First-principles data

thermal ALD of Rh on Rh(111) from [RhCl(CO)2]2, then HI, then H2 (doses: 10 Pa for 2 s then 100 Pa for 10 s then 100 Pa for 10 s, with 5 s purges) was studied in a mean-field microkinetic model on RPBE//rev-vdW-DF2 (worse than guessing on published processes) (remark: this model missed its lab check; the model has no sink for the precursor's carbon, so any that stays limits growth; self-limited growth), where its net Rh growth per cycle (100 °C) equals 2.3 atoms/nm².